Task: estimate the DFT (r2SCAN) result for the (150) surface of Hf2NZn (Cmcm).
Answer: specific surface energy 1.75 J m⁻²

Task: estimate the DFT (r2SCAN) result for In3Se4Tl (I422).
Answer: bulk modulus K 28 GPa

Task: estimate the DFT (r2SCAN) result for FeNi3Se4 (P-43m).
Answer: bulk modulus K 44 GPa

Q: What does r2SCAN+rVV10 give for a tetragonal Y2BiO2(103)/B1 MgO(100) stack?
A: The minimum distance across the interface d_min is 2.05 Å and the interfacial dipole energy is 0.913 eV.

Q: What does r2SCAN+rVV10 give for P21/m PbTi3O7(001) on R-3m Bi2Te3(0001)?
A: The work of separation is 0.309 J m⁻², the minimum distance across the interface d_min is 3.24 Å and the interfacial dipole energy is 0.175 eV.

Task: estimate the r2SCAN+rVV10 with HSE06 band edges result for cubic VN(100) on top of trigonal MgAl2C2(0001) (remark: this method failed a lab check: a barrier's change between two metals on one substrate).
Answer: n-type barrier height 1.76 eV and p-type barrier height 0.771 eV

Task: estimate the r2SCAN+rVV10 with HSE06 band edges result for A15 Cr3Si(100) on top of NaCl-type TbN(100) (remark: this method failed a lab check: a barrier's change between two metals on one substrate; 4f levels left out).
Answer: n-type barrier height -0.198 eV and p-type barrier height 0.927 eV

Task: estimate the r2SCAN+rVV10 with HSE06 band edges result for a film of orthorhombic MgB4(101) on cubic BP(110).
Answer: valence band discontinuity ΔE_v (positive if higher in MgB4) 1.08 eV and conduction band discontinuity ΔE_c (positive if higher in MgB4) -0.194 eV